Si(100)-(2×1), with one H on each dimer atom, etch step (*Si)2(*SiH)SiH + H2O(g) + NH3(g) → (*Si)2(*SiH)Si(OH) + H2(g) + NH3(g) (H2O replacing H, with NH3 as the proton's relay), 1.18 nm² cell by rev-vdW-DF2//r2SCAN+rVV10 (remark: r2SCAN+rVV10 missed its lab check on barriers; the saddle may be that of another motion) -> ΔE_TS (relative to the separated reactants) 0.05 eV
glassy GeSe, reaction Ge-Se + NH3 → Ge-NH2 + H-Se of one molecule with one Ge-Se bond, one site chosen for a low TS energy: bond length 2.43 Å, Ge under attack bound to 2 Se and 2 Ge, departing Se bound to 2 Ge, ∠Ge–Se–Ge = 94° by PBE0-D3(BJ) on r2SCAN+rVV10 geometries (remark: barely checked against measurements; a learned potential made the glass; probably about 0.2 eV too low, to judge by coupled cluster on molecules; the highest of 2 saddles) -> transition state energy E_TS (referenced to the free gas and pristine glass) 1.14 eV, activation barrier ΔE‡ referenced to the molecule's most stable precursor state at the bond 1.56 eV
hydrogenated amorphous silicon carbide (SiC:H) with 42% H (modelled as Si40C44H60), reaction Si-CH3 + H2S → Si-SH + CH4 of one molecule with one Si-CH3 bond, at one 1.88 Å bond picked as typical, with the attacked Si bonded to 4 C, and the leaving C to 3 H and 1 Si at angles of 106°, 108° and 120° to the bond by r2SCAN on r2SCAN+rVV10 geometries (remark: barely checked against measurements; the glass is a bond-switching model; probably about 0.2 eV too low, to judge by coupled cluster on molecules) -> transition state energy E_TS (referenced to the free gas and pristine glass) 2.53 eV, activation barrier ΔE‡ referenced to the molecule's most stable precursor state at the bond 1.70 eV
OH-terminated α-cristobalite SiO₂(101), 4.9 single SiOH/nm², reaction O-H* + Co(acac)2 → O-Co(acac)* + Hacac (first ligand exchange), 1.63 nm² simulation cell by RPBE//r2SCAN+rVV10 (remark: r2SCAN+rVV10 missed its lab check on barriers; a structure isn't fully relaxed) -> energy of the transition state above the separated reactants 1.01 eV
glassy As₂Se₃, reaction Se-Se + H2O → Se-OH + H-Se of one molecule with one Se-Se bond, at a representative 2.37 Å bond whose attacked Se binds 1 Se and 1 As and whose leaving Se binds 1 Se and 1 As at 101° to the bond by PBE0-D3(BJ) on r2SCAN+rVV10 geometries (remark: barely checked against measurements; a learned potential made the glass; probably about 0.2 eV too low, to judge by coupled cluster on molecules) -> transition state energy E_TS (referenced to the free gas and pristine glass) 1.52 eV, activation barrier ΔE‡ referenced to the molecule's most stable precursor state at the bond 1.77 eV
glassy GeSe₂, reaction Ge-Se + NH3 → Ge-NH2 + H-Se of one molecule with one Ge-Se bond, at one 2.4 Å bond picked for a low product, with the attacked Ge bonded to 4 Se, and the leaving Se to 1 Se and 1 Ge at an angle of 108° to the bond by PBE0-D3(BJ) on r2SCAN+rVV10 geometries (remark: barely checked against measurements; a learned potential made the glass; probably about 0.2 eV too low, to judge by coupled cluster on molecules; the highest of 2 saddles; a higher saddle may lie on the way) -> transition state energy E_TS (referenced to the free gas and pristine glass) 0.65 eV, activation barrier ΔE‡ referenced to the molecule's most stable precursor state at the bond 0.21 eV